Computed values

Co(CO)4 adsorbed on Co/Si-terminated CoSi(100) precovered with 6.8 Cl per nm², 1.17 nm² cell
functional: rev-vdW-DF2
remark: the surface itself rearranges; the layer rearranges into a higher form than its reference, and a lower one may exist; a pose with a barely broken bond is lower; an adsorbed state may be short-lived; it may split as it lands
shortest bond from adsorbate Co to surface Si: 2.37 Å
shortest bond from adsorbate Co to surface Co: 2.60 Å
shortest bond from adsorbate C to surface Co: 1.82 Å
shortest bond from adsorbate O to surface Si: 1.79 Å
longest Co-C bond length within the adsorbate: 2.07 Å
longest C-O bond length within the adsorbate: 1.26 Å